With DD-PBE0, we obtain for interstitial oxygen in amorphous InGaZnO4 (at a site where it rests at charge 0 as a peroxide ion, with O bonded to Ga at 1.88 Å, Zn at 2.07 Å, and O bonded to Zn at 2.00 Å, Zn at 2.22 Å) (remark: a learned potential made the glass; not checked against measurements, and a related check on crystals missed; a single hole may be bound too weakly; one site in one model) a (-1/0) acceptor level below the conduction band of 1.02 eV and a (-1/0) acceptor level above the valence band of 2.51 eV.